formula  space group  case  method  remark  result  measured
Pt2S3  R-3m  neutral Pt vacancy (3-fold site), 40-atom cell, Pt-rich  DFT-LDA  doubtful: it includes the strain energy of another functional's geometry  defect formation energy 2.76 eV  -
β-TaNO  P21/c  Al atom occupying a Ta lattice site, 1 in 8  evGW0@PBEsol  -  computed maximum gap around the Fermi energy 2.433 eV; computed occupied-unoccupied gap 2.433 eV  undoped TaNO (P21/c): band gap 2.4 eV
In7GeN6As2  Pmm2  far pair  DFT (PBEsol)  -  D(E) averaged from about 0.4 eV below to about 0.4 eV above E_F 0.121 states/eV per atom  -
RaN2  C2/c  (010) surface, 4.5 Å film  DFT (PBEsol)  -  vacuum work function 1.54 eV  -